Computed values

DFT (PBEsol) predicts that K4NaAg3O4 [I-42m] (remark: doubtful: the cell and its end members may not have kept one structure) has a mixing energy relative to KNaO and KAgO in the P4/nmm structure of 3.159 meV/atom.